Simulation summary

Q: What does GGA-PBEsol give for the Li-Au-Ga compound Li2AuGa (F-43m) (at 5 GPa)?
A: The density of states N(E) averaged over approximately EF ± 0.2 eV is 0.281 states/eV per atom and the average vF is 10.78 10⁵ m/s.

Q: What does GGA-PBEsol give for the Sc-Ta-V-Re compound ScTaV2Re2 (Imm2) (shear strain of +3.38% between the [001] and [010] directions)?
A: The density of states N(E) averaged over approximately EF ± 0.2 eV is 0.466 states/eV per atom, the energy difference ΔE with respect to the unstrained lattice is 5.265 meV atom⁻¹ and the shear stress τ is 3.127 GPa.

Q: What does GGA-PBEsol give for platinum nickel silicide (Pt3NiSi4) (Pm) (biaxially strained by +2% in the (001) plane)?
A: The density of states N(E) averaged over approximately EF ± 0.2 eV is 0.245 states/eV per atom, the energy difference ΔE with respect to the unstrained lattice is 9.713 meV atom⁻¹ and the ⟨σ∥⟩ (tension positive) is 5.379 GPa.

Task: estimate the r²SCAN result for LaRhSi3 (I4mm) (+2.4% shear strain between [100] and [001]).
Answer: density of states N(E) averaged over approximately EF ± 0.2 eV 0.335 states/eV per atom, energy difference ΔE with respect to the unstrained lattice 2.275 meV atom⁻¹ and shear stress τ 1.703 GPa

Q: What does LDA give for Ge2Si3C3Sn2 (P3m1) (+1.5% biaxial strain in the (0001) plane)?
A: The density of states N(E) averaged over approximately EF ± 0.2 eV is 0.166 states/eV per atom.

In the lab, MnN (θ, tetragonally distorted rocksalt, I4/mmm) shows an ordered moment of 3.3 μB (for Mn, 298 K, neutron powder diffraction).
Q: What does GGA-PBEsol give for wurtzite manganese mononitride?
A: The density of states N(E) averaged over approximately EF ± 0.2 eV is 0.789 states/eV per atom, the average vF is 2.752 10⁵ m/s, the spin polarization P close to the Fermi level is -39.16 % and the max. atomic spin moment ms is 1.276 μB.

Q: What does TPSS give for rubidium copper sulfide (RbCu4S3) (P4/mmm) (shear strain of +5.4% between the [110] and [001] directions)?
A: The density of states N(E) averaged over approximately EF ± 0.2 eV is 0.520 states/eV per atom.

Q: What does LDA give for FeCo2Ni (P4/mmm)?
A: The density of states N(E) averaged over approximately EF ± 0.2 eV is 0.942 states/eV per atom, the average vF is 3.211 10⁵ m/s, the spin polarization P close to the Fermi level is -55.21 % and the max. atomic spin moment ms is 2.557 μB.

Task: estimate the GGA-PBEsol result for NbWGeSi3 (Cm) (at 8 GPa).
Answer: density of states N(E) averaged over approximately EF ± 0.2 eV 0.250 states/eV per atom

Task: estimate the GGA-PBEsol result for InAlNSb (Pmm2).
Answer: density of states N(E) averaged over approximately EF ± 0.2 eV 0.289 states/eV per atom, VRH shear modulus G 26.42 GPa and Hill-averaged Young's modulus 71.16 GPa

When CoNi (fcc, Fm-3m) is measured, the shear modulus is 69.6 GPa and the Young's modulus is 183.4 GPa (tensile test).
Q: What does GGA-PBEsol give for L10 CoNi (P4/mmm)?
A: The density of states N(E) averaged over approximately EF ± 0.2 eV is 1.107 states/eV per atom, the average vF is 3.356 10⁵ m/s, the spin polarization P close to the Fermi level is -73.31 %, the VRH shear modulus G is 120.3 GPa, the Hill-averaged Young's modulus is 308.5 GPa and the elastic stiffness coefficient c11 is 447.9 GPa.

Task: estimate the GGA-PBE result for Mo2N (R-3m) (+1.5% uniaxial strain along [0001]).
Answer: density of states N(E) averaged over approximately EF ± 0.2 eV 0.562 states/eV per atom and average vF 4.053 10⁵ m/s